{"formula": "Zr5MnSb2", "sg": "I4/mcm", "case": "(110) surface", "xc": "DFT (r2SCAN)", "electron work function [eV]": 3.87}
{"formula": "Mo3Al8", "sg": "C2/m", "case": "(10-1) surface", "xc": "DFT (r2SCAN)", "electron work function [eV]": 3.97}
{"formula": "Fe₂ThGe₂", "sg": "I4/mmm", "case": "(103) facet", "xc": "DFT (r2SCAN)", "electron work function [eV]": 3.90}
{"formula": "D022 Al₃Nb", "sg": "I4/mmm", "case": "(112) facet", "xc": "r2SCAN+rVV10", "electron work function [eV]": 4.36}
{"formula": "HfSc₅C₄", "sg": "C2/m", "case": "(001) facet", "xc": "DFT (r2SCAN)", "electron work function [eV]": 2.88}
{"formula": "Ti6IrAu", "sg": "Pm-3", "case": "(211) surface", "xc": "DFT (r2SCAN)", "electron work function [eV]": 3.69}
{"formula": "LaGeH", "sg": "Pnma", "case": "(111) facet", "xc": "DFT (r2SCAN)", "electron work function [eV]": 3.82}
{"formula": "CuNb₂Si₂", "sg": "P4/mbm", "case": "(310) facet", "xc": "DFT (r2SCAN)", "electron work function [eV]": 4.31}
{"formula": "Bi₄La₅Se", "sg": "Immm", "case": "(011) facet", "xc": "DFT (r2SCAN)", "electron work function [eV]": 3.12}
{"formula": "GaMo₂C MAX phase", "case": "(101̄0) facet", "xc": "DFT (r2SCAN)", "electron work function [eV]": 4.19}
{"formula": "InRhCa₄", "sg": "P1̄", "case": "(010) facet", "xc": "DFT (r2SCAN)", "electron work function [eV]": 3.31}
{"formula": "WNb₂Si₂", "sg": "P4/mbm", "case": "(111) facet", "xc": "DFT (r2SCAN)", "electron work function [eV]": 4.46}